4-layer stack of BN in Ab Bc Cb Ac stacking, sites lettered from the bottom, anions in capitals
functional: DFT (LDA)
remark: not checked against measurements
interplanar spacing across the van der Waals gap between layers 1 and 2 from the bottom: 3.228 Å
interplanar spacing across the van der Waals gap between layers 2 and 3 from the bottom: 3.260 Å
interplanar spacing across the van der Waals gap between layers 3 and 4 from the bottom: 3.228 Å

5-layer stack of WSe2 in AbA CaC BcB CbC BaB stacking, sites lettered from the bottom, anions in capitals
functional: rev-vdW-DF2
remark: not checked against measurements
interplanar spacing across the van der Waals gap between layers 1 and 2 from the bottom: 3.185 Å
interplanar spacing across the van der Waals gap between layers 2 and 3 from the bottom: 3.186 Å
interplanar spacing across the van der Waals gap between layers 3 and 4 from the bottom: 3.178 Å
interplanar spacing across the van der Waals gap between layers 4 and 5 from the bottom: 3.186 Å

a 5-layer stack of WS2 in AbA BcB CbC BaB AbA stacking, sites lettered from the bottom, anions in capitals
functional: rev-vdW-DF2
remark: not checked against measurements
interplanar spacing across the van der Waals gap between layers 1 and 2 from the bottom: 3.051 Å
interplanar spacing across the van der Waals gap between layers 2 and 3 from the bottom: 3.055 Å
interplanar spacing across the van der Waals gap between layers 3 and 4 from the bottom: 3.050 Å
interplanar spacing across the van der Waals gap between layers 4 and 5 from the bottom: 3.056 Å

multilayer MoS2 (layers: 5, stacking: AbA BcB AbA BaB AbA), sites lettered from the bottom, anions in capitals
functional: r2SCAN+rVV10
interplanar spacing across the van der Waals gap between layers 1 and 2 from the bottom: 3.098 Å
interplanar spacing across the van der Waals gap between layers 2 and 3 from the bottom: 3.090 Å
interplanar spacing across the van der Waals gap between layers 3 and 4 from the bottom: 3.111 Å
interplanar spacing across the van der Waals gap between layers 4 and 5 from the bottom: 3.119 Å